Simulation summary

Rh(PF$_{3}$)$_{4}$(a) → Rh(PF$_{3}$)$_{3}$(a) + PF$_{3}$(a) on the rhodium (111) surface by harmonic transition-state theory on optB88-vdW//rev-vdW-DF2 (remark: the same calculation in rev-vdW-DF2 missed its lab check on barriers; a bond is so stretched that an adsorbate may be little more than its pieces) -> log₁₀(k_−1/s⁻¹), reverse step, per site with θ = 1 for each reacting adsorbate, T = 300 °C -3.8
bare Cu(110) surface, full inhibitor layer of butanethiol (bound by BuSH → C4H9S* + ½ H2), 1.08 nm² supercell, coverage of 5.6 molecules/nm² by r2SCAN+rVV10 -> mean S-Cu bond length to the surface 2.29 Å, mean Bader (QTAIM) charge of a molecule's largest adsorbed fragment -0.40 e, Δμ$_{z}$ of the cell relative to the uninhibited surface, with z along the outward normal and positive meaning positive end outward 0.63 e Å
thermal (plasma-free) ALD of Mo on Mo(110), MoI$_{4}$ + CH$_{3}$OH chemistry, doses: 10 Pa for 2 s then 100 Pa for 10 s, with 5 s purges by a mean-field microkinetic model on rev-vdW-DF2 (worse than guessing on published processes) (remark: this model missed its lab check; no growth of Mo; that may be false, as this functional puts deposition too far uphill) -> net Mo GPC at 100 °C 0.00 atoms/nm², net Mo GPC at 200 °C 0.024 atoms/nm²
OH-terminated amorphous SiO$_{2}$ (4.1 OH nm⁻²), reaction O-H* + SiH(NMe2)3 → O-Si(NMe2)3* + H2 (first ligand exchange), 1.45 nm² surface cell by r2SCAN+rVV10 (remark: this method missed its lab check on barriers; includes a rearrangement after desorption; one patch of a glass that a learned potential made) -> overall energy barrier including desorption (largest rise from any state to a subsequent one) 1.75 eV
the gas-phase addition WOF4 + NH3 → W(NH2)(OH)F4 by CCSD(T)//ωB97X-D3(BJ) (remark: not checked against measurements) -> reaction enthalpy ΔH$_{r}$ (298 K) 20.5 kJ/mol
h-RuZrP (P$\bar{6}$2m, #189), r²SCAN geometry by hybrid DFT (HSE06) -> mean Fermi velocity v$_{F}$ 3.27 ×10⁵ m/s
Si, C-vacancy complex (C$_{\mathrm{Si}}$–Va$_{\mathrm{Si}}$), total magnetization (μB): 1 for q = +1, 0 for q = 0 by DD-r2SCAN + one-dimensional multiphonon theory with HSE06 coupling (remark: the spin is unsure; may be a broken-symmetry spin state; such values missed their lab check badly, and real capture can be far faster) -> σ$_{p}$(T = 300 K) for direct multiphonon capture of a hole at a defect of charge 0 4e-14 cm²
amorphous Si3N4 with 4.3 NH2 and 4.3 NH per nm², reaction N-H* + SiH2I2 → N-SiH2I* + HI, 1.16 nm² cell, gas at 10 Pa by transition-state theory on optB88-vdW//r2SCAN+rVV10 (remark: r2SCAN+rVV10 missed its lab check on sticking probabilities; its edge-sharing tetrahedra may be unusually reactive; one patch of a glass that a learned potential made; the slab has a lower form) -> log10 of the fraction of impinging molecules that react at 250 °C -1.0
atomic O adsorbed on bare tetragonal W2N(001), of the β-Mo2N type, coverage 0.68 per nm² by rev-vdW-DF2 (remark: the same calculation in r2SCAN+rVV10 missed its lab check; the surface is metastable, as it has a lower form) -> binding energy to the surface (negative if bound) -6.76 eV, adsorption energy referenced to half a gas-phase O$_{2}$ molecule -3.67 eV
gas-phase dissociative ionization e⁻ + C5F12 → n-C3F7⁺ + C2F5 + 2 e⁻, parent molecule: perfluoropentane by r2SCAN-D4//ωB97X-D3(BJ) -> thermodynamic threshold (T = 0 K) 12.50 eV
C (Fd$\bar{3}$m, #227), substitutional Cl dopant (Cl$_{\mathrm{C}}$), q = +2, 1 unpaired spin, without phonon-carrier scattering by PBEsol (partly with r2SCAN force constants) + T-matrix and Boltzmann transport (remark: the same calculation in r2SCAN missed its lab check on dopants that give free carriers; leaves out scattering by the defect's spin or reorientation; rough, as it's largely extrapolated to long waves; from a small supercell, whose images affect the defect strongly; the force constants are rough) -> κ$_{lat}$(300 K) at a defect concentration of 1×10²¹ cm⁻³ 116 W/m-K
the gas-phase dissociative electron attachment e⁻ + SnH2(OH) → SnH(OH) + H⁻ by B2GP-PLYP-D3(BJ)//ωB97X-D3(BJ) (remark: not checked against measurements) -> thermodynamic threshold (T = 0 K) 0.88 eV
amorphous phase of Al$_{2}$SiO$_{5}$, one triplet O2 molecule, bottleneck of one simulation box, ring composition Al3Si3O6, nearest atom of the unperturbed glass 1.58 Å from the center, minimum guest–host separation r(O···O) = 2.38 Å by PBE0-D3(BJ) on r2SCAN+rVV10 geometries (remark: not checked against measurements; a learned potential made the glass; bonds of the glass change; the search can miss sites where the gas takes an electron or reacts) -> percolation barrier for permeation through the glass, measured from the free gas 1.98 eV, activation energy for diffusion, from the most stable site to the top of the easiest path through the glass 2.15 eV
aqueous Si–N cleavage of the Si(NHSiH$_{3}$)$_{2}$(OH)-NHSiH$_{3}$ cluster model of SiN_x with water as the reactant and HF as the promoter, associative pathway, 3 additional explicit waters, etchant concentration 1 mol/L by ωB97M-V/SMD//B3LYP-D4 (remark: this method missed its lab check; ωB97M-V's Si-N barriers are far below those from measured etch rates) -> free energy of activation ΔG$_{act}$ (25 °C, max. rise from reactants or any prior minimum) 61.4 kJ/mol, log10 of the Eyring rate constant per bond (s⁻¹) at 25 °C and 1 M etchant 2.0, log_10 of the per-bond second-order Eyring rate constant (M⁻¹ s⁻¹) at 25 °C in the dilute limit 2.0
antipolar orthorhombic (Pbca) Hf0.5Zr0.5O2 with Ti on 6.25% of the cation sites, clamped to the polar phase's (001) plane at +2% biaxial strain, in its own lowest orientation, one quasi-random Hf15Zr15Ti2O64 cell by DFT (r2SCAN) (remark: not checked against measurements) -> shortest cell edge in the pseudocubic setting 4.926 Å, length of the middle pseudocubic axis 5.131 Å, largest pseudocubic lattice parameter 5.370 Å
ZnCl$_{2}$ adsorbate on a hydroxylated α-Al$_{2}$O$_{3}$(0001) surface with a bridging OH coverage of 15.3 per nm², molecular adsorbate, areal density 0.73 nm⁻² by rev-vdW-DF2//r2SCAN+rVV10 (remark: not checked against measurements) -> binding energy to the surface (negative if bound) -1.59 eV
SiO2 on Si(001), Si dangling bond (backed by three Si, a model of the Pb1 centre) with added O near the interface, 0.7 Å into the Si from interface 2 by hybrid DFT (HSE06) (remark: one site in one model; the site was built around H, so may be tight; a lower structure may be missing; the passivant also bonds to other atoms; the defect moves or rebonds away from this site; a nearby site is lower; not checked against measurements) -> passivation energy E$_{pass}$ vs. molecular O$_{2}$ (E$_{F}$ = E$_{v}$ + E$_{g}$/2 of Si, exothermic if negative) -2.91 eV, passivation reaction energy (negative if exothermic) from H2O, releasing H2 (Fermi level at mid-gap of Si) -0.30 eV
a bilayer of α-In2Se3 (fourfold side down) sliding from AbBcA BaAcB to AbBcA CbBaC stacking, sites lettered from the bottom, anions in capitals by DFT (LDA) (remark: not checked against measurements; rough, as the gap is nearly or fully closed; a layer's own planes slip at some shifts, so it may keep its form only by symmetry; the LDA lacks long-range dispersion) -> interlayer binding energy (in AbBcA CbBaC stacking) 11.41 meV/Å²
isolated Nb⁰–In⁰ atom pair, lowest-lying state found, central collision (b = 0), energy in the centre-of-mass frame by scalar-relativistic Hartree-Fock (remark: not checked against measurements) -> apsis of the collision at 1000 eV 0.699 Å, apsis of the collision at 3000 eV 0.4948 Å
Cl substituting for Mo at the coincidence interface of tetragonal MoSi2(110) with N-terminated TiN(111), one solute atom per 0.71 nm², matched at 4:9 surface cells, rotated by 0.1°, TiN strained by 0.9% and 0.6% by DFT (r2SCAN) (remark: not checked against measurements; an idealized interface, with no sites tried inside the TiN; the solute relaxes over 1 Å off that site) -> min E$_{seg}$ vs. substitutional solute in bulk MoSi$_{2}$ (E$_{seg}$ < 0: segregation favored) -5.00 eV
AlMe2Cl adsorbed on bare TiN(111), ending in Ti, molecular adsorbate, areal density 1.08 nm⁻² by rev-vdW-DF2 (remark: the program warned about an electronic state; may include a change of the slab's magnetic state; at best metastable, as a reacted form is lower in r2SCAN+rVV10) -> shortest Al(adsorbate)-Ti(surface) bond length 2.65 Å
wurtzite AlN (P63mc), C on N's site next to Li on Al's site, in its lowest form at each charge by hybrid DFT (HSE06) (remark: not checked against measurements) -> Fermi level above E$_{V}$ at which the stable charge state changes between -1 and -2, for a hydrostatic volume change of -1.5% 2.292 eV, Fermi level above E$_{V}$ at which the stable charge state changes between -1 and -2, for a hydrostatic volume change of +1.5% 2.243 eV, thermodynamic transition level ε(-1/-2) relative to the valence band maximum under -2% biaxial strain in the (001) plane 2.424 eV, thermodynamic transition level ε(-1/-2) relative to the valence band maximum under +2% biaxial strain in the (001) plane 2.082 eV, (-1/-2) charge transition level above the VBM at -1% strain under uniaxial stress along [100] 2.300 eV, (-1/-2) charge transition level above the VBM at +1% strain under uniaxial stress along [100] 2.233 eV
amorphous HfO$_{2}$ surface with an OH density of 6.7 nm⁻², reaction O-H* + Hf(MeCp)2Me(OMe) → O-Hf(MeCp)2(OMe)* + CH4 (Hf(MeCp)2Me(OMe) = methoxo(methyl)bis(methylcyclopentadienyl)hafnium) at a full inhibitor layer of aniline (bound by aniline + OH* → C6H6N* + H2O; 4.2 per nm²), cell footprint 1.19 nm², gas pressure set to 10 Pa by transition-state theory on ωB97M-V//r2SCAN+rVV10 (remark: not checked against measurements; a surface atom is drawn up, over an unknown barrier; from a constrained structure, not a true saddle; one patch of a glass that a learned potential made; the final products' energy is unknown; with estimated vibrations) -> base-10 logarithm of the per-site net rate in s⁻¹ at 150 °C, assuming no competing reactions -41.2, base-10 logarithm of the per-site net rate in s⁻¹ at 250 °C, assuming no competing reactions -34.3, base-10 logarithm of the per-site net rate in s⁻¹ at 350 °C, assuming no competing reactions -29.5
oxygen vacancy near the HfO$_{2}$/Si(001) interface, 2.6 Å into the amorphous HfO2 from interface 2, the lower (001) face of Si against HfO2, at a site bonded to 3 Hf, Fermi level at the VBM of Si, against O2 molecules by hybrid DFT (HSE06) (remark: one site in one model; not checked against measurements) -> formation energy of the defect with charge q = +1 4.60 eV, formation energy of the defect with charge q = 0 6.19 eV
rutile SnO$_{2}$, C replacing Sn (C$_{\mathrm{Sn}}$) by DD-RSH-CAM (remark: this charge state isn't settled) -> closest carbon–oxygen distance, charge state +2 1.26 Å, C displacement from the ideal lattice site, charge state +2 1.24 Å
gaseous Ti(C5Me5)⁺, triplet, cation of: (pentamethylcyclopentadienyl)titanium by B2GP-PLYP-D3(BJ)//ωB97X-D3(BJ) (remark: the singlet is spin-contaminated, so the true gap is probably about twice this) -> E$_{el}$(S = 0) − E$_{el}$(S = 1) 0.38 eV
reaction O2* → 2 O* on Mo/N-terminated β-Mo2N(001) by RPBE//rev-vdW-DF2 (remark: it probably has a faster way to split; no saddle, as the path falls straight to the products; a reactant or product has no intact minimum) -> top of the proposed energy profile, with the gas-phase reactant as the zero of energy -2.24 eV
gas-phase dissociative attachment (e + TaCl$_{4}$(OH) → OH⁻ + TaCl$_{4}$) by PBE0-D3(BJ)//ωB97X-D3(BJ) (remark: not checked against measurements) -> thermodynamic threshold (T = 0 K) 2.69 eV
gas-phase reaction TiCpH(OMe)2 → TiCp(OMe) + MeOH by ωB97M(2)//PBE0-D3(BJ) (remark: not checked against measurements) -> ΔrH(298 K) 241.2 kJ/mol
F_O in amorphous In-Ga-Zn-O (In:Ga:Zn = 1:2:1), +1 charge state, F as fluoride coordinated to one Zn (2.11 Å) and two In (2.22, 2.30 Å) by DFT (r2SCAN) (remark: a learned potential made the glass) -> highest harmonic frequency from a partial Hessian of the defect atoms only 343 1/cm, QTAIM charge of that F atom -0.81 e
wurtzite GaN with zirconium substituted on 12.5% of cation sites and a compensating cation-vacancy concentration of 4.17% of cation sites, relaxed lattice parameters and positions (zero stress), one Ga$_{40}$Zr$_{6}$N$_{48}$ SQS, no configurational averaging by hybrid DFT (HSE06) (remark: not checked against measurements) -> electromechanical coupling coefficient k_t² 5.3 %
amorphous Ga-Zn oxide (Ga:Zn = 2:1), Ga atom (bonded to 5 O at 1.88 to 2.17 Å), defect-free, quenched sample 1 by LAK on r2SCAN geometries (remark: such values missed their lab check; a learned potential made the glass) -> ⁷¹Ga quadrupole coupling constant (C_Q) -11.6 MHz